Simulation summary

rev-vdW-DF2//r2SCAN+rVV10 run on otherwise H-covered diamond(001)-2×1, reaction Cl* + H* → HCl(g) (recombinative desorption) at the two atoms of one dimer (C-Cl and C-H), 1.01 nm² cell (remark: not checked against measurements) finished: reaction energy to the separated products = 3.03 eV
r2SCAN+rVV10//rev-vdW-DF2 run on dissociation of adsorbed N2H4 to adsorbed NH2NH and H on Ru(0001) with 2.5 preadsorbed acetylacetonate ligands per nm², 1.59 nm² cell, acac: acetylacetonate (remark: not checked against measurements) finished: reaction energy with each species adsorbed separately = 0.46 eV
HSE06-D3(BJ)//r2SCAN+rVV10 run on amorphous SiO2 with 4.1 OH per nm², reaction O-H* + HfCp(NMe2)3 → O-Hf(C5H5)(NMe2)2* + HNMe2 (HfCp(NMe2)3 = (cyclopentadienyl)tris(dimethylamido)hafnium) at a full inhibitor layer of 1,2,4-triazole (bound by triazole + OH* → C2H2N3* + H2O; 3.4 per nm²), 1.45 nm² cell (remark: not checked against measurements; a spectator ligand has slipped on or left its metal; one patch of a glass that a learned potential made; the slab has a lower form) finished: energy of the adsorbed products relative to the separated reactants = 0.26 eV
RPBE//rev-vdW-DF2 run on dissociation of adsorbed CHNH into adsorbed CNH and H on the Hf/N-terminated HfN(100) surface (remark: not checked against measurements; the program warned about an electronic state) finished: reaction energy with each species adsorbed separately = 0.55 eV
r2SCAN+rVV10//rev-vdW-DF2 run on the reaction Mo(Cp)* + H* → Mo* + CpH* on Mo(111) (remark: this method puts whole depositions too far uphill) finished: reaction energy with each species adsorbed separately = 1.29 eV
rev-vdW-DF2//r2SCAN+rVV10 run on otherwise H-covered 4H-SiC(000-1) with bilayer steps, reaction BH3(g) → BH2* + H* (dissociative adsorption) at two neighbouring atoms of a step's edge (bare Si and bare Si), 2.62 nm² cell (remark: not checked against measurements; a structure isn't fully relaxed; its electronic state is in doubt) finished: E(product) − E(separated reactants) = -2.62 eV
r2SCAN+rVV10//rev-vdW-DF2 run on reaction of adsorbed TiF4 with adsorbed AlCl2 to give adsorbed AlCl2F and adsorbed TiF3 on Al-terminated γ-TiAl(110) (remark: this method puts whole depositions too far uphill; the energy of spin polarization is rev-vdW-DF2's; the slab's lower magnetic state isn't used) finished: reaction energy with each species adsorbed separately = 0.52 eV
RPBE//rev-vdW-DF2 run on surface reaction SiHCH2CHCH2* → SiCH2CHCH2* + H* on the Si-terminated PtSi(011) surface (axes b < a < c) (remark: not checked against measurements) finished: reaction energy with each species adsorbed separately = -0.38 eV
RPBE//rev-vdW-DF2 run on the reaction CH* → C* + H* on Rh(111) (remark: not checked against measurements) finished: reaction energy with each species adsorbed separately = 0.37 eV
RPBE//rev-vdW-DF2 run on elementary step CH2CC* + * → CHCC* + H* on Cu(111) (remark: not checked against measurements) finished: reaction energy with each species adsorbed separately = 0.87 eV
rev-vdW-DF2 run on dissociation of SiH4* into SiH3* and H* on the Si-terminated C54 TiSi2(111) surface precovered with 7.3 Cl atoms/nm², slab area 1.36 × 10⁻¹⁴ cm² per cell (remark: not checked against measurements; the surface itself rearranges; the layer rearranges into a lower form than its reference; an adsorbed state may be short-lived; the layer has a lower arrangement that the search missed; may include a further rebuilding of the surface) finished: reaction energy with each species adsorbed separately = -0.49 eV
r2SCAN+rVV10 run on amorphous SiOCN with 11 at.% H (Si40O40N18C10H14 model), reaction Si-C + NH3 → Si-NH2 + H-C of one molecule with one Si-C bond, at one 1.98 Å bond picked for a low transition state and for a low product, with the attacked Si bonded to 2 O, 1 N and 1 C, and the leaving C to 2 H and 2 Si at angles of 97°, 109° and 140° to the bond (remark: this method missed its lab check on reaction energies; the glass is a bond-switching model) finished: E(product) − E(empty glass) − E(free molecule) = -2.58 eV
optB88-vdW//rev-vdW-DF2 run on NH3* dissociation to NH2* + H* on NH/Ir(111) with 5.8 NH species/nm², slab area 1.03 × 10⁻¹⁴ cm² per cell (remark: not checked against measurements) finished: reaction energy with each species adsorbed separately = 0.36 eV
r2SCAN+rVV10//rev-vdW-DF2 run on Ru(PF3)3* → Ru(PF3)2* + PF3* step on ruthenium/silicon-terminated CsCl-type RuSi(110) (remark: this method puts whole depositions too far uphill) finished: reaction energy with each species adsorbed separately = 0.14 eV
RPBE//rev-vdW-DF2 run on reaction BOCH(CH2N(CH3)2)(CH3)* → dmap* + B* on Ni(111), dmap: 1-dimethylamino-2-propoxide (remark: not checked against measurements) finished: reaction energy with each species adsorbed separately = 1.71 eV
ωB97M-V//r2SCAN+rVV10 run on hydroxylated monoclinic ZrO2(-111) facet bearing 4.5 bridging OH groups per square nanometer, reaction SiMe3(NMe2) → SiMe3* + NMe2* (SiMe3(NMe2) = (dimethylamino)trimethylsilane), 1.33 nm² of surface per supercell (remark: not checked against measurements) finished: reaction energy from the separated reactants to the adsorbed products, with the surface annealed = -0.90 eV
optB88-vdW//rev-vdW-DF2 run on decomposition of the MoO adsorbate to Mo and O adatoms on silicon-terminated Mo3Si(110) (remark: this method puts whole depositions too far uphill) finished: reaction energy with each species adsorbed separately = 0.62 eV
HSE06-D3(BJ)//r2SCAN+rVV10 run on Si(100)-(2×1), with one Cl on each dimer atom, etch step (*Si)2SiCl2 → the surface without it + SiCl2(g) (SiCl2 leaving; once the site has reacted with 1 HCl), 1.18 nm² cell (remark: r2SCAN+rVV10 missed its lab check on desorption; includes the strain of a crowded layer) finished: reaction energy to the separated products = 3.13 eV, ΔE_des of the gaseous product = 0.79 eV
ωB97M-V//r2SCAN+rVV10 run on non-crystalline HfO2 with 6.7 surface OH groups per square nanometer, reaction O-[C4H12NSi]* + HfCp2Cl2 → O-Hf(C5H5)2Cl* + [C4H12NSi]Cl (HfCp2Cl2 = dichlorobis(cyclopentadienyl)hafnium) at a full inhibitor layer of bis(dimethylamino)dimethylsilane (bound by SiMe2(NMe2)2 + H* → SiC4H12N* + C2H7N; 1.7 per nm²), less one molecule per cell,, 1.19 nm² of surface per supercell (remark: not checked against measurements; one patch of a glass that a learned potential made) finished: energy of the adsorbed products relative to the separated reactants = 0.56 eV, E(separated products) − E(separated reactants) = 0.74 eV
optB88-vdW//rev-vdW-DF2 run on CNH* -> CN* + H* on δ-Ni2Si(100) with Ni termination, in the b < a < c setting (remark: not checked against measurements) finished: reaction energy with each species adsorbed separately = -0.13 eV
r2SCAN+rVV10//rev-vdW-DF2 run on AlH(N(CH3)3)(ads) → AlH(ads) + N(CH3)3(ads) on NiAl(110) (Al/Ni-terminated) (remark: this method puts whole depositions too far uphill) finished: reaction energy with each species adsorbed separately = 0.11 eV
ωB97M-V//r2SCAN+rVV10 run on non-crystalline TiO2 with 4.1 surface OH groups per square nanometer, reaction O-H* + HfCp2Cl2 → O-Hf(C5H5)Cl2* + CpH (with further changes of bonds; HfCp2Cl2 = dichlorobis(cyclopentadienyl)hafnium), 1.46 nm² of surface per supercell (remark: not checked against measurements; one patch of a glass that a learned potential made; other bonds change too) finished: E(separated products) − E(separated reactants) = -1.01 eV, energy required to desorb the gaseous product = 0.06 eV
RPBE//rev-vdW-DF2 run on adsorbed MoO2Cl2 + adsorbed H → adsorbed MoO2Cl + adsorbed HCl on Si-terminated Mo5Si3(110) (remark: this method puts whole depositions too far uphill) finished: reaction energy with each species adsorbed separately = 0.74 eV
RPBE//rev-vdW-DF2 run on loss of one H atom from adsorbed CHNH2 to the surface, forming CHNH* and H*, on Si-terminated MoSi2(112) in the tetragonal phase (remark: not checked against measurements; the surface itself rearranges) finished: reaction energy with each species adsorbed separately = -0.15 eV